At the vdW-DF-cx level, a neutral Sb interstitial in rhombohedral GeSb2Se2Te2 (R3m, no. 160) (28-atom supercell, elemental reference states) (remark: doubtful: it includes the strain energy of another functional's geometry) shows an E_form of 1.32 eV. According to DFT (PBEsol), a neutral N vacancy defect in rhombohedral B2NP (R3m, no. 160) (28-atom supercell, elemental reference states) has an E_form of 2.07 eV.